{"formula": "BaCa2O3", "sg": "Immm", "xc": "MACE-MPA-0 (machine-learned potential)", "ΔEf [eV/atom]": -2.84}
{"formula": "LuNbS3O", "sg": "C2", "xc": "r²SCAN", "hole effective mass (harmonic mean over directions) [mₑ]": 1.146, "highest Gamma-point phonon wavenumber of the calculated cell [cm-1]": 635.4}
{"formula": "SrPbSO6", "sg": "P312", "xc": "HISS+SOC", "atomic volume [Å³/atom]": 13.1}
{"formula": "GaIn3As4", "sg": "P2/m", "xc": "PBEsol", "near-Fermi-level density of states (DOS, window half-width ≈ 0.4 eV) [states/eV per atom]": 0.425, "highest Gamma-point phonon wavenumber of the calculated cell [cm-1]": 188.8}
{"formula": "Pt2CuLi intermetallic", "sg": "Pmmm", "xc": "PBEsol", "bulk elastic modulus [GPa]": 159}
{"formula": "gamma-GaSe", "sg": "R3m", "case": "-2% uniaxial strain along [1-100]", "xc": "rVV10", "strain energy [meV/atom]": 2.522, "uniaxial stress (+ tensile, − compressive) [GPa]": -1.582}
{"formula": "SrMgSe2", "sg": "R3m", "case": "on the lattice of CaMgSe2", "xc": "r²SCAN", "average nearest-neighbor distance ⟨dNN⟩ [Å]": 2.786, "mean distance d_avg of the 6 nearest atoms from the Sr site [Å]": 3.019}
{"formula": "Ca2AuO2I", "sg": "R-3m", "xc": "PBEsol", "direction-averaged n(0)": 2.186, "extraordinary minus ordinary refractive index": -0.023}